Simulation summary

[a collision-limit estimate on r2SCAN-D4//PBE0-D3(BJ)] gas-phase reaction SeMe(CF3) → SeMe + CF3 (remark: not checked against measurements): log10 of an upper bound on the high-pressure rate constant in s⁻¹ (200 °C) = -9.6, log10 of an upper bound on the high-pressure rate constant in s⁻¹ (300 °C) = -4.7, log10 of an upper bound on the high-pressure rate constant in s⁻¹ (400 °C) = -1.3
[a collision-limit estimate on CCSD(T)//PBE0-D3(BJ)] gas-phase reaction SiF3(NHiPr) → SiF3 + NHiPr (remark: not checked against measurements): log10 of an upper bound on the high-pressure rate constant in s⁻¹ (200 °C) = -33.1, log10 of an upper bound on the high-pressure rate constant in s⁻¹ (300 °C) = -23.9, log10 of an upper bound on the high-pressure rate constant in s⁻¹ (400 °C) = -17.4
[a collision-limit estimate on ωB97M(2)//PBE0-D3(BJ)] gas-phase reaction Ru(CO)4(NCMe) → Ru(CO)3(NCMe) + CO, NCMe: acetonitrile (remark: not checked against measurements): log10 of an upper bound on the high-pressure rate constant in s⁻¹ (200 °C) = 5.9, log10 of an upper bound on the high-pressure rate constant in s⁻¹ (300 °C) = 8.1, log10 of an upper bound on the high-pressure rate constant in s⁻¹ (400 °C) = 9.6
[a collision-limit estimate on ωB97M-V//PBE0-D3(BJ)] gas-phase reaction WCl5(NMe2) → WCl4(NMe2) + Cl (remark: not checked against measurements): log10 of an upper bound on the high-pressure rate constant in s⁻¹ (200 °C) = -4.4, log10 of an upper bound on the high-pressure rate constant in s⁻¹ (300 °C) = -0.6, log10 of an upper bound on the high-pressure rate constant in s⁻¹ (400 °C) = 2.0
[a collision-limit estimate on CCSD(T)//PBE0-D3(BJ)] the gas-phase reaction LaCl3(NCMe) → LaCl3 + MeCN, NCMe: acetonitrile (remark: not checked against measurements): log10 of an upper bound on the high-pressure rate constant in s⁻¹ (200 °C) = 4.6, log10 of an upper bound on the high-pressure rate constant in s⁻¹ (300 °C) = 6.8, log10 of an upper bound on the high-pressure rate constant in s⁻¹ (400 °C) = 8.3
[a collision-limit estimate on ωB97M(2)//PBE0-D3(BJ)] gas-phase reaction As(tBu)Cl2 → AsCl2 + tBu (remark: not checked against measurements): log10 of an upper bound on the high-pressure rate constant in s⁻¹ (200 °C) = -7.8, log10 of an upper bound on the high-pressure rate constant in s⁻¹ (300 °C) = -3.0, log10 of an upper bound on the high-pressure rate constant in s⁻¹ (400 °C) = 0.4
[a collision-limit estimate on ωB97M-V//PBE0-D3(BJ)] gas-phase reaction ScCp2(NCO) → ScCp2 + NCO (remark: not checked against measurements): log10 of an upper bound on the high-pressure rate constant in s⁻¹ (200 °C) = -34.2, log10 of an upper bound on the high-pressure rate constant in s⁻¹ (300 °C) = -25.0, log10 of an upper bound on the high-pressure rate constant in s⁻¹ (400 °C) = -18.5
[a collision-limit estimate on ωB97M-V//PBE0-D3(BJ)] the gas-phase reaction [LaI3]2 → 2 LaI3 (remark: not checked against measurements): log10 of an upper bound on the high-pressure rate constant in s⁻¹ (200 °C) = -3.1, log10 of an upper bound on the high-pressure rate constant in s⁻¹ (300 °C) = 0.9, log10 of an upper bound on the high-pressure rate constant in s⁻¹ (400 °C) = 3.7
[a collision-limit estimate on PBE0-D3(BJ)] the gas-phase reaction GaH2F → GaHF + H (remark: not checked against measurements): log10 of an upper bound on the high-pressure rate constant in s⁻¹ (200 °C) = -17.9, log10 of an upper bound on the high-pressure rate constant in s⁻¹ (300 °C) = -11.8, log10 of an upper bound on the high-pressure rate constant in s⁻¹ (400 °C) = -7.5
[a collision-limit estimate on ωB97M-V//PBE0-D3(BJ)] gas-phase reaction Cr(CO)5(PH3) → Cr(CO)5 + PH3 (remark: not checked against measurements): log10 of an upper bound on the high-pressure rate constant in s⁻¹ (200 °C) = 3.0, log10 of an upper bound on the high-pressure rate constant in s⁻¹ (300 °C) = 5.6, log10 of an upper bound on the high-pressure rate constant in s⁻¹ (400 °C) = 7.5
[a collision-limit estimate on ωB97M-V//PBE0-D3(BJ)] gas-phase reaction Si(tBu)(OMe)3 → Si(OMe)3 + tBu (remark: not checked against measurements): log10 of an upper bound on the high-pressure rate constant in s⁻¹ (200 °C) = -20.6, log10 of an upper bound on the high-pressure rate constant in s⁻¹ (300 °C) = -13.5, log10 of an upper bound on the high-pressure rate constant in s⁻¹ (400 °C) = -8.5
[a collision-limit estimate on ωB97M(2)//PBE0-D3(BJ)] gas-phase reaction [BH2(NH2)]2 → 2 BH2(NH2) (remark: not checked against measurements; at the collision or kT/h limit): log10 of an upper bound on the high-pressure rate constant in s⁻¹ (300 °C) = 13.1, log10 of an upper bound on the high-pressure rate constant in s⁻¹ (400 °C) = 13.1
[a collision-limit estimate on CCSD(T)//PBE0-D3(BJ)] the gas-phase reaction ScEtCl2 → ScCl2 + Et (remark: not checked against measurements): log10 of an upper bound on the high-pressure rate constant in s⁻¹ (200 °C) = -12.9, log10 of an upper bound on the high-pressure rate constant in s⁻¹ (300 °C) = -7.3, log10 of an upper bound on the high-pressure rate constant in s⁻¹ (400 °C) = -3.4
[a collision-limit estimate on ωB97M-V//PBE0-D3(BJ)] gas-phase reaction TiCp(OtBu)3 → TiCp(OtBu)2 + OtBu (remark: not checked against measurements): log10 of an upper bound on the high-pressure rate constant in s⁻¹ (200 °C) = -16.7, log10 of an upper bound on the high-pressure rate constant in s⁻¹ (300 °C) = -10.2, log10 of an upper bound on the high-pressure rate constant in s⁻¹ (400 °C) = -5.6
[a collision-limit estimate on CCSD(T)//PBE0-D3(BJ)] gas-phase reaction NbF4(NCO) → NbF4 + NCO (remark: not checked against measurements): log10 of an upper bound on the high-pressure rate constant in s⁻¹ (200 °C) = -22.1, log10 of an upper bound on the high-pressure rate constant in s⁻¹ (300 °C) = -14.9, log10 of an upper bound on the high-pressure rate constant in s⁻¹ (400 °C) = -9.9
[a collision-limit estimate on r2SCAN-D4//PBE0-D3(BJ)] gas-phase reaction InCl2(NMe2) → InCl2 + NMe2 (remark: not checked against measurements): log10 of an upper bound on the high-pressure rate constant in s⁻¹ (200 °C) = -2.8, log10 of an upper bound on the high-pressure rate constant in s⁻¹ (300 °C) = 1.1, log10 of an upper bound on the high-pressure rate constant in s⁻¹ (400 °C) = 3.8
[a collision-limit estimate on PBE0-D3(BJ)] gas-phase reaction BiH2(SiMe3) → BiH2 + SiMe3 (remark: not checked against measurements): log10 of an upper bound on the high-pressure rate constant in s⁻¹ (200 °C) = -7.0, log10 of an upper bound on the high-pressure rate constant in s⁻¹ (300 °C) = -2.7, log10 of an upper bound on the high-pressure rate constant in s⁻¹ (400 °C) = 0.3
[a collision-limit estimate on PBE0-D3(BJ)] gas-phase reaction Ga(CF3)Cl2 → Ga(CF3)Cl + Cl (remark: not checked against measurements): log10 of an upper bound on the high-pressure rate constant in s⁻¹ (200 °C) = -27.9, log10 of an upper bound on the high-pressure rate constant in s⁻¹ (300 °C) = -20.1, log10 of an upper bound on the high-pressure rate constant in s⁻¹ (400 °C) = -14.6
[a collision-limit estimate on ωB97M-V//PBE0-D3(BJ)] gas-phase reaction CF3 → CF2 + F (remark: not checked against measurements): log10 of an upper bound on the high-pressure rate constant in s⁻¹ (200 °C) = -21.0, log10 of an upper bound on the high-pressure rate constant in s⁻¹ (300 °C) = -14.3, log10 of an upper bound on the high-pressure rate constant in s⁻¹ (400 °C) = -9.7
[a collision-limit estimate on ωB97M-V//PBE0-D3(BJ)] the gas-phase reaction YCp3(NCMe) → YCp3 + MeCN, NCMe: acetonitrile (remark: not checked against measurements): log10 of an upper bound on the high-pressure rate constant in s⁻¹ (200 °C) = 10.3, log10 of an upper bound on the high-pressure rate constant in s⁻¹ (300 °C) = 11.5, log10 of an upper bound on the high-pressure rate constant in s⁻¹ (400 °C) = 12.4
[a collision-limit estimate on CCSD(T)//PBE0-D3(BJ)] the gas-phase reaction [GaBr3]2 → 2 GaBr3 (remark: not checked against measurements): log10 of an upper bound on the high-pressure rate constant in s⁻¹ (200 °C) = 9.1, log10 of an upper bound on the high-pressure rate constant in s⁻¹ (300 °C) = 10.8, log10 of an upper bound on the high-pressure rate constant in s⁻¹ (400 °C) = 12.0
[a collision-limit estimate on r2SCAN-D4//PBE0-D3(BJ)] gas-phase reaction SiCpMe3 → SiMe3 + Cp (remark: not checked against measurements): log10 of an upper bound on the high-pressure rate constant in s⁻¹ (200 °C) = -12.7, log10 of an upper bound on the high-pressure rate constant in s⁻¹ (300 °C) = -7.0, log10 of an upper bound on the high-pressure rate constant in s⁻¹ (400 °C) = -3.1
[a collision-limit estimate on ωB97M-V//PBE0-D3(BJ)] gas-phase reaction Zn(nacnac)2 → Zn(nacnac) + nacnac, nacnac: N,N'-dimethyl-2,4-pentanediiminato (remark: not checked against measurements): log10 of an upper bound on the high-pressure rate constant in s⁻¹ (200 °C) = -23.1, log10 of an upper bound on the high-pressure rate constant in s⁻¹ (300 °C) = -15.3, log10 of an upper bound on the high-pressure rate constant in s⁻¹ (400 °C) = -9.8
[a collision-limit estimate on PBE0-D3(BJ)] gas-phase reaction TaCl4(OH) → TaCl4 + OH (remark: not checked against measurements): log10 of an upper bound on the high-pressure rate constant in s⁻¹ (200 °C) = -27.3, log10 of an upper bound on the high-pressure rate constant in s⁻¹ (300 °C) = -19.5, log10 of an upper bound on the high-pressure rate constant in s⁻¹ (400 °C) = -14.0